Calculated properties

With HISS, we obtain for interstitial oxygen in amorphous Ga2O3 (at a site where it rests at charge 0 as a peroxide ion, with O bonded to Ga at 1.93 Å, Ga at 1.95 Å, and O bonded to Ga at 1.93 Å) (remark: a learned potential made the glass; not checked against measurements, and a related check on crystals missed; a single hole may be bound too weakly; one site in one model) a (0/-) acceptor level below the conduction band of 1.42 eV, a (-/2-) double acceptor level below the conduction band of 1.84 eV, a (0/-) acceptor level above the valence band of 3.31 eV and a (-/2-) double acceptor level above the valence band of 2.88 eV.
Calculations on a free-standing (011) film of 8 cation layers cut from polar orthorhombic (Pca21) Hf0.5Zr0.5O2 (polar axis c, Hf and Zr in alternate planes, in-plane lattice relaxed, with areas as cut, with 1 × (OH⁻ added on the positive face and H⁺ added on the negative face) per 37 Å² cell) with PBEsol on r2SCAN+rVV10 geometries (remark: not checked against measurements) yield a surface energy γ (mean of both faces, relative to the crystal and free H2O at 0 K) of 1.05 J/m², an energy with respect to the bulk monoclinic (P21/c) phase and isolated H2O at 0 K of 361.2 meV per cation and a ΔE_bulk of the parent phase relative to the m-phase (P21/c) of 55.2 meV per cation.
Calculations on gaseous Ru(C2H4)(CO) (name: carbonyl(ethylene)ruthenium) with B2GP-PLYP-D3(BJ)//ωB97X-D3(BJ) (remark: not checked against measurements; a ground state's spin is unsure) yield an IP_vert of 7.28 eV, an IE_ad of 7.23 eV and a VEA of 0.65 eV.
With r2SCAN ΔSCF on r2SCAN+rVV10 geometries, we obtain for a Cl atom (bonded to Nb; Cl-Nb 2.26 Å) of intact adsorbed NbCl5 on a-SiO2 (4.1 OH/nm²) (at a coverage of 0.69/nm²) (remark: not checked against measurements; one small patch, and a learned potential made the glass; the surface is metastable, as it has a lower form) a Cl 2p3/2 core-electron binding energy shift (ΔCEBE) from Cl attached to Nb by a bond of 2.27 Å in gaseous NbCl5 of -1.04 eV, an initial-state part of the Cl 2p3/2 shift (relative to Cl bonded to Nb in gaseous NbCl5, 2.27 Å from its heavy neighbour) of -0.37 eV and a final-state (screening) part of the Cl 2p3/2 shift (relative to Cl bonded to Nb in gaseous NbCl5, 2.27 Å from its heavy neighbour) of -0.67 eV.
With scalar-relativistic PBE0, we obtain for an isolated system of one neutral nickel atom and one neutral rhenium atom (lowest-energy state found, zero impact parameter, as a function of c.m. collision energy) (remark: not checked against measurements) a r_min at 300 eV of 0.854 Å, a r_min at 1000 eV of 0.647 Å and a r_min at 3000 eV of 0.4732 Å.
Calculations on AlN (wurtzite), Gd content 33.3% of cation sites ((0001) film, -2% biaxial strain, one Al32Gd16N48 SQS) with LDA (remark: not checked against measurements) yield an open-circuit longitudinal sound velocity along the c axis of 6.98 km s⁻¹.
Calculations on the second intermediate species in hydrolytic Si–N bond scission aided by H2SO4 in SiF3-NHSiH3 (a molecular model of silicon nitride) in aqueous medium (3 further explicit waters, etchant at 1 mol/L, its parts already together, associative path; at this point: adduct) with ωB97M-V/SMD//B3LYP-D4 yield a Si-N WBO (bond to leaving group) of 0.57, an IAO partial charge of the central Si of 2.03 e, a charge of the departing N atom in the intrinsic atomic orbital basis of -0.98 e and a Wiberg bond index of the newly formed Si–O bond of 0.48.
Calculations on a free-standing (101) film of 6 cation layers cut from tetragonal (P42/nmc) HfO2 (indexed on a 3.6 × 3.6 × 5.2 Å cell, bare, doped with 1 Al for Hf and 1 F for O per 45 Å² cell, dopants in the middle layers) with r2SCAN+rVV10 (remark: not checked against measurements; the doped film is only metastable; the k-mesh can miss a band edge) yield an E_vac − E_VBM at the surface with the higher E_vac of 7.26 eV, an ionisation potential referenced to the lower of the two faces' vacuum levels of 7.08 eV, an electron affinity Eea of the termination with the higher vacuum energy of 2.66 eV, an EEA on the low-vacuum-level side of the slab of 2.48 eV and a calculated bandgap energy (counting any surface states) of 4.60 eV.